{"compound": "K3CaPu2O9", "space_group": "Cm", "method": "r2SCAN+U", "oxygen 2p occupation number per atom": 4.6, "occupied O 2p band center relative to the valence band maximum [eV]": -2.56}
{"compound": "YAmN2", "space_group": "R-3m", "method": "r²SCAN", "nitrogen 2p occupation number per atom": 4.0, "band center ε_2p − EF of occupied N states [eV]": -2.78}
{"compound": "C15H12FN3O2", "space_group": "P-1", "method": "r2SCAN+rVV10", "carbon 2p occupation number per atom": 2.6, "occupied C 2p band center relative to the valence band maximum [eV]": -5.19, "hydrogen 1s occupation number per atom": 0.6, "occupied H 1s band center relative to the valence band maximum [eV]": -5.76, "oxygen 2p occupation number per atom": 4.4, "occupied O 2p band center relative to the valence band maximum [eV]": -3.97}
{"compound": "MnVS4", "space_group": "C2/m", "method": "r2SCAN+rVV10", "manganese 3d occupation number per atom": 5.3, "band center ε_3d − EF of occupied Mn states [eV]": -3.59, "vanadium 3d occupation number per atom": 3.7, "band center ε_3d − EF of occupied V states [eV]": -2.59, "sulfur 3p occupation number per atom": 4.5, "band center ε_3p − EF of occupied S states [eV]": -3.25}
{"compound": "SrPdSn", "space_group": "P2_1/c", "method": "r²SCAN", "palladium 4d occupation number per atom": 9.5, "band center ε_4d − EF of occupied Pd states [eV]": -3.19, "tin 5s occupation number per atom": 1.6, "band center ε_5s − EF of occupied Sn states [eV]": -7.48, "tin 5p occupation number per atom": 3.3, "band center ε_5p − EF of occupied Sn states [eV]": -2.34}
{"compound": "Sc5Zr3", "space_group": "Pmm2", "method": "r²SCAN", "scandium 3d occupation number per atom": 1.8, "band center ε_3d − EF of occupied Sc states [eV]": -0.91, "zirconium 4d occupation number per atom": 3.2, "band center ε_4d − EF of occupied Zr states [eV]": -1.22}
{"compound": "BaSc2Sb2", "space_group": "I4/mmm", "method": "r2SCAN+rVV10", "antimony 5p occupation number per atom": 4.3, "band center ε_5p − EF of occupied Sb states [eV]": -2.74}
{"compound": "BiPtSe", "space_group": "P3m1", "method": "r²SCAN", "bismuth 6s occupation number per atom": 1.9, "band center ε_6s − EF of occupied Bi states [eV]": -10.69, "bismuth 6p occupation number per atom": 2.8, "band center ε_6p − EF of occupied Bi states [eV]": -2.92, "platinum 5d occupation number per atom": 8.9, "band center ε_5d − EF of occupied Pt states [eV]": -3.16}
{"compound": "Ag2ScAsSe4", "space_group": "Imma", "method": "r²SCAN", "silver 4d occupation number per atom": 9.9, "occupied Ag 4d band center relative to the valence band maximum [eV]": -3.86, "scandium 3d occupation number per atom": 1.6, "arsenic 4s occupation number per atom": 1.9, "occupied As 4s band center relative to the valence band maximum [eV]": -10.72, "arsenic 4p occupation number per atom": 2.7}
{"compound": "BaAu6Si", "space_group": "R-3m", "method": "r²SCAN", "barium 5p occupation number per atom": 6.0, "band center ε_5p − EF of occupied Ba states [eV]": -13.61, "gold 5d occupation number per atom": 9.7, "band center ε_5d − EF of occupied Au states [eV]": -4.38, "silicon 3p occupation number per atom": 3.1, "band center ε_3p − EF of occupied Si states [eV]": -4.24}
{"compound": "Ta4W3Mn", "space_group": "P4/mmm", "method": "r²SCAN", "tantalum 5d occupation number per atom": 4.0, "band center ε_5d − EF of occupied Ta states [eV]": -2.28, "tungsten 5d occupation number per atom": 5.0, "band center ε_5d − EF of occupied W states [eV]": -2.13, "manganese 3d occupation number per atom": 5.9, "band center ε_3d − EF of occupied Mn states [eV]": -1.59}
{"compound": "BaAg6P2", "space_group": "P4/mmm", "method": "r²SCAN", "barium 5p occupation number per atom": 6.0, "band center ε_5p − EF of occupied Ba states [eV]": -13.68, "silver 4d occupation number per atom": 9.8, "band center ε_4d − EF of occupied Ag states [eV]": -4.79, "phosphorus 3p occupation number per atom": 4.3, "band center ε_3p − EF of occupied P states [eV]": -2.78}
{"compound": "Pa3NpN7", "space_group": "Cmcm", "method": "r²SCAN", "neptunium 5f occupation number per atom": 3.8, "occupied Np 5f band center relative to the valence band maximum [eV]": -1.27, "nitrogen 2p occupation number per atom": 3.7, "occupied N 2p band center relative to the valence band maximum [eV]": -2.42}
{"compound": "Ti2ON2", "space_group": "P1", "method": "r²SCAN", "titanium 3d occupation number per atom": 2.1, "occupied Ti 3d band center relative to the valence band maximum [eV]": -3.24, "oxygen 2p occupation number per atom": 4.9, "occupied O 2p band center relative to the valence band maximum [eV]": -4.02, "nitrogen 2p occupation number per atom": 4.1, "occupied N 2p band center relative to the valence band maximum [eV]": -2.50}
{"compound": "C6H10Ag2I2N2S2", "space_group": "P-1", "method": "r2SCAN+rVV10", "silver 4d occupation number per atom": 9.9, "occupied Ag 4d band center relative to the valence band maximum [eV]": -3.01, "carbon 2p occupation number per atom": 2.7, "occupied C 2p band center relative to the valence band maximum [eV]": -6.32, "nitrogen 2p occupation number per atom": 2.8, "occupied N 2p band center relative to the valence band maximum [eV]": -5.98}
{"compound": "La3HfSe6", "space_group": "Pnnm", "method": "r2SCAN+rVV10", "lanthanum 5d occupation number per atom": 1.9, "lanthanum 4f occupation number per atom": 0.2, "band center ε_4f − EF of occupied La states [eV]": -3.06, "hafnium 5d occupation number per atom": 2.7, "selenium 4p occupation number per atom": 4.5, "band center ε_4p − EF of occupied Se states [eV]": -3.97}
{"compound": "Tl3BiS3", "space_group": "P2_1/m", "method": "r2SCAN+rVV10", "sulfur 3p occupation number per atom": 4.6, "occupied S 3p band center relative to the valence band maximum [eV]": -2.40}
{"compound": "Ni3Co2Te8", "space_group": "C2/m", "method": "r²SCAN", "nickel 3d occupation number per atom": 8.8, "band center ε_3d − EF of occupied Ni states [eV]": -2.43, "cobalt 3d occupation number per atom": 8.0, "band center ε_3d − EF of occupied Co states [eV]": -1.74, "tellurium 5s occupation number per atom": 1.9, "band center ε_5s − EF of occupied Te states [eV]": -11.77}
{"compound": "Zn2As2O7", "space_group": "C2/c", "method": "r²SCAN", "oxygen 2p occupation number per atom": 5.1, "occupied O 2p band center relative to the valence band maximum [eV]": -2.95}
{"compound": "Rb2ReI2Cl4", "space_group": "C2/m", "method": "r2SCAN+rVV10", "chlorine 3p occupation number per atom": 5.5, "occupied Cl 3p band center relative to the valence band maximum [eV]": -2.82}
{"compound": "MnFeRhGa", "space_group": "P-4m2", "method": "r²SCAN", "manganese 3d occupation number per atom": 5.5, "band center ε_3d − EF of occupied Mn states [eV]": -3.20, "iron 3d occupation number per atom": 6.8, "band center ε_3d − EF of occupied Fe states [eV]": -2.65, "rhodium 4d occupation number per atom": 8.4, "band center ε_4d − EF of occupied Rh states [eV]": -3.15}
{"compound": "CrMnCo2", "space_group": "P4/mmm", "method": "r²SCAN", "chromium 3d occupation number per atom": 5.2, "band center ε_3d − EF of occupied Cr states [eV]": -2.03, "manganese 3d occupation number per atom": 5.7, "band center ε_3d − EF of occupied Mn states [eV]": -2.42, "cobalt 3d occupation number per atom": 7.8, "band center ε_3d − EF of occupied Co states [eV]": -2.24}
{"compound": "TiVGaC", "space_group": "P-3m1", "method": "r²SCAN", "titanium 3d occupation number per atom": 2.8, "band center ε_3d − EF of occupied Ti states [eV]": -2.41, "vanadium 3d occupation number per atom": 3.9, "band center ε_3d − EF of occupied V states [eV]": -2.51, "gallium 4s occupation number per atom": 1.2, "band center ε_4s − EF of occupied Ga states [eV]": -6.20}
{"compound": "Gd3Ni19B10", "space_group": "C2/m", "method": "r²SCAN", "gadolinium 5d occupation number per atom": 2.3, "band center ε_5d − EF of occupied Gd states [eV]": -3.56, "gadolinium 4f occupation number per atom": 7.1, "band center ε_4f − EF of occupied Gd states [eV]": -4.80, "nickel 3d occupation number per atom": 8.8, "band center ε_3d − EF of occupied Ni states [eV]": -2.44}